r²SCAN run on amorphous ternary oxide containing gallium and zinc in a mole ratio of 1 to 2, 13 O atoms (those within 4 Å of the defect) at an O vacancy holding one H (charge -1; as H on metal; the missing O was bonded to 1 Ga and 3 Zn; nearest metals Zn at 1.7 Å, Ga at 1.9 Å, Zn at 1.9 Å, Zn at 2.0 Å and Zn at 3.5 Å) (remark: not checked against measurements; a learned potential made the glass; it may ionize in a larger cell; metals trap two of the electrons, and in HSE06 such forms are almost never as stable as charge +1; without the cell's charged background, about 0.2 eV higher per unit of positive charge) finished: initial-state contribution to the mean oxygen 1s binding-energy shift from the same atoms in the absence of the defect = -0.14 eV
r²SCAN run on amorphous ternary oxide containing indium and gallium in a mole ratio of 2 to 1, 11 non-hydroxyl O atoms (those within 4 Å of the defect) at interstitial H (charge +1; as a hydroxyl; nearest metals Ga at 2.6 Å, In at 2.7 Å, In at 2.8 Å, In at 2.8 Å and Ga at 3.1 Å) (remark: not checked against measurements; a learned potential made the glass; without the cell's charged background, about 0.2 eV higher per unit of positive charge) finished: initial-state contribution to the mean oxygen 1s binding-energy shift from the same atoms in the absence of the defect = 0.15 eV